Calculated properties

## otherwise clean InN(10-10), reaction GaCl3(g) + NH2* → NH(GaCl2)* + HCl(g) (exchange with a surface group; the two bonds swap partners) at a surface In atom, a neighbouring N bears H, 1.61 nm² cell
r²SCAN+rVV10 results
remark: the surface rearranged as it relaxed
bond distance of the new Ga-N bond in the product state: 1.79 angstrom